* AlSbO4 (space group Cmmm), at 600 K: r2SCAN median phonon group velocity (heat-carrying modes, minimum-κ direction) 3.2 km/s, median phonon lifetime (heat-carrying modes, minimum-κ direction) 5.9 ps
* tetragonal Bi2 Br1 O4 Tb1 (space group #123), at T = 300 K: r2SCAN median velocity of phonons carrying heat along the best-conducting direction 1.9 km/s, median heat-carrier lifetime in the most thermally conductive direction 17 ps
* monoclinic vanadyl molybdate (space group #8), at T = 600 K: r2SCAN+U median phonon group velocity (heat-carrying modes, minimum-κ direction) 2.1 km/s, median phonon lifetime (heat-carrying modes, minimum-κ direction) 5.4 ps
* SrSnTeO6 (space group P312), at 600 K: r2SCAN median velocity of phonons carrying heat along the best-conducting direction 2.3 km/s, median heat-carrier lifetime in the most thermally conductive direction 6.4 ps
* tetragonal Ba2 Ca1 Cr2 O6 (space group #139), at T = 600 K: r2SCAN+U median phonon group velocity (heat-carrying modes, minimum-κ direction) 2.5 km/s, median phonon lifetime (heat-carrying modes, minimum-κ direction) 7.9 ps
* CsTiBr3 (space group C2/m), at 300 K: r2SCAN+U+rVV10 median phonon group velocity (heat-carrying modes, minimum-κ direction) 1.2 km/s, median phonon lifetime (heat-carrying modes, minimum-κ direction) 4.8 ps
* trigonal ordered Ge₀.₅Si₀.₅O₂ (space group #152), at T = 600 K: r2SCAN median phonon group velocity (heat-carrying modes, minimum-κ direction) 2.1 km/s, median phonon lifetime (heat-carrying modes, minimum-κ direction) 4.5 ps
* hexagonal ordered W₀.₅Mo₀.₅Te₂ (space group #187), at T = 300 K: r2SCAN+rVV10 median phonon group velocity (heat-carrying modes, minimum-κ direction) 1.2 km/s, median phonon lifetime (heat-carrying modes, minimum-κ direction) 130 ps